Computed values

Task: estimate the r²SCAN+rVV10 result for the etch step *GaF + *NH + HCl(g) → *GaF-Cl + *NH-H (HCl splitting its H-Cl bond over GaF and NH) on F/H-terminated GaN(10-10) (one F per surface Ga, one H per surface N) (0.99 nm² cell).
Answer: new Ga-Cl bond length in the product 2.22 Å and new N-H bond length in the product 1.03 Å